First-principles data

At the DFT (PBEsol) level, SnGe5SiC (space group Pm) shows a mean distance from Ge to its nearest neighbour of 2.312 Å and a mean distance from Sn to its nearest neighbour of 2.317 Å.
According to DFT (r2SCAN), Sn2Si4GeC (space group Cmm2) has a mean distance from Ge to its nearest neighbour of 2.420 Å.
According to DFT (r2SCAN), SnGe2Si6C (space group Cm) has a mean distance from Ge to its nearest neighbour of 2.013 Å and a mean distance from Sn to its nearest neighbour of 2.271 Å.
According to DFT (r2SCAN), SnGe6C (space group Cm) has a mean distance from Ge to its nearest neighbour of 2.247 Å.
At the DFT (r2SCAN) level, Sn2GeSi6C (space group Cm) shows a mean distance from Ge to its nearest neighbour of 2.194 Å and a mean distance from Sn to its nearest neighbour of 2.210 Å.